First-principles data

HSE06 predicts that Pb2(BO3)F (Cm) (remark: without LO-TO splitting) has a highest-frequency Γ mode without LO–TO splitting of 1286 1/cm.